First-principles data

- Hf2PdAl2 [P4/mbm, no. 127]: r²SCAN average volume of hafnium atoms by Bader partitioning 16.6 Å^3, average volume of palladium atoms by Bader partitioning 28.3 Å^3, average volume of aluminum atoms by Bader partitioning 14.0 Å^3
- MnFe2I6Br2 [P-3, no. 147]: r2SCAN+U+rVV10 average volume of manganese atoms by Bader partitioning 13.6 Å^3, average volume of iron atoms by Bader partitioning 13.9 Å^3, average volume of iodine atoms by Bader partitioning 45.6 Å^3, average volume of bromine atoms by Bader partitioning 41.7 Å^3
- La3N2Se [Cmcm, no. 63]: r²SCAN average volume of lanthanum atoms by Bader partitioning 23.1 Å^3, average volume of nitrogen atoms by Bader partitioning 16.2 Å^3, average volume of selenium atoms by Bader partitioning 35.3 Å^3
- BaAg6Au6 [Immm, no. 71]: r²SCAN average volume of barium atoms by Bader partitioning 24.7 Å^3, average volume of silver atoms by Bader partitioning 18.3 Å^3, average volume of gold atoms by Bader partitioning 20.5 Å^3
- Sr3Ca4Sn3N2 [Cmmm, no. 65]: r²SCAN average volume of strontium atoms by Bader partitioning 19.9 Å^3, average volume of calcium atoms by Bader partitioning 15.7 Å^3, average volume of tin atoms by Bader partitioning 50.0 Å^3, average volume of nitrogen atoms by Bader partitioning 21.6 Å^3
- La2NiGe [P2_1/m, no. 11]: r²SCAN average volume of lanthanum atoms by Bader partitioning 25.8 Å^3, average volume of nickel atoms by Bader partitioning 22.5 Å^3, average volume of germanium atoms by Bader partitioning 28.4 Å^3
- Rb2NiBr6 [Fm-3m, no. 225]: r2SCAN+U+rVV10 average volume of rubidium atoms by Bader partitioning 26.3 Å^3, average volume of nickel atoms by Bader partitioning 10.0 Å^3, average volume of bromine atoms by Bader partitioning 33.1 Å^3
- Sr2Ag5Ga3 [P-4m2, no. 115]: r²SCAN average volume of strontium atoms by Bader partitioning 19.8 Å^3, average volume of silver atoms by Bader partitioning 23.7 Å^3, average volume of gallium atoms by Bader partitioning 21.0 Å^3
- C5H9ClN6O2 [P2_1, no. 4]: r2SCAN+rVV10 average volume of carbon atoms by Bader partitioning 8.0 Å^3, average volume of hydrogen atoms by Bader partitioning 4.5 Å^3, average volume of oxygen atoms by Bader partitioning 15.5 Å^3, average volume of nitrogen atoms by Bader partitioning 13.6 Å^3, average volume of chlorine atoms by Bader partitioning 33.0 Å^3
- NaTl2AsF6 [Fm-3m, no. 225]: r²SCAN average volume of sodium atoms by Bader partitioning 7.7 Å^3, average volume of thallium atoms by Bader partitioning 27.5 Å^3, average volume of arsenic atoms by Bader partitioning 10.5 Å^3, average volume of fluorine atoms by Bader partitioning 14.6 Å^3
- Hf8Co3Cu [C222]: r²SCAN average volume of hafnium atoms by Bader partitioning 17.7 Å^3, average volume of cobalt atoms by Bader partitioning 19.0 Å^3, average volume of copper atoms by Bader partitioning 18.6 Å^3
- C6H6N2O [P2_1/c, no. 14]: r2SCAN+rVV10 average volume of carbon atoms by Bader partitioning 9.6 Å^3, average volume of hydrogen atoms by Bader partitioning 4.9 Å^3, average volume of oxygen atoms by Bader partitioning 16.6 Å^3, average volume of nitrogen atoms by Bader partitioning 16.6 Å^3